Computed values

| Crystal | Space group | System | Functional | Frequency at which the normalised accumulated lattice thermal conductivity for 100 nm crystallites reaches 50% [cm-1] | Frequency at which the normalised accumulated lattice thermal conductivity for 100 nm crystallites reaches 90% [cm-1] |
|---|---|---|---|---|---|
| IrLa6O12 | R-3, rhombohedral | at 300 K | r2SCAN | 59 | 153 |
| CoFeO(PO4) | Pnma | at 300 K | r2SCAN+U | 82 | 275 |
| SiTe4Zr | Cmc21, orthorhombic | at 300 K | r2SCAN+rVV10 | 47 | 92 |
| CaMgO7Si2Sr | P21, monoclinic | at 300 K | r2SCAN | 93 | 513 |
| YF3 | Cmcm | at 300 K | r2SCAN | 108 | 239 |
| ordered In0.5Ga0.5Se0.5S0.5 | P-3m1, trigonal | at 300 K | r2SCAN+rVV10 | 66 | 105 |
| Ga2MnS2Se2 | P1, triclinic | at 600 K | r2SCAN | 47 | 82 |
| Ba2FeO6U | Fm-3m, cubic | at 600 K | r2SCAN+U | 111 | 336 |
| BaMnSe2 | P21/c, monoclinic | at 300 K | r2SCAN+rVV10 | 41 | 109 |
| AsCaSeY | R3m, rhombohedral | at 600 K | r2SCAN+rVV10 | 87 | 143 |
| GaInSe4Zn | I-4, tetragonal | at 600 K | r2SCAN+rVV10 | 44 | 83 |
| AsBa2BiMg | Cmc21, orthorhombic | at 600 K | r2SCAN+rVV10 | 39 | 90 |